{"compound": "aluminum nitride", "system": "defect pair of the H interstitial and Y incorporated on the Al sublattice, charge -1, atom: Al with 1 H at 1.76 Å and 4 N at 1.88 to 1.96 Å, 1.8 Å from the defect", "method": "HSE06 ΔSCF on r²SCAN geometries", "remark": "such values missed their lab check, which had only other elements", "Al 2p core-level shift (CLS) referenced to the ideal bulk crystal [eV]": -0.81}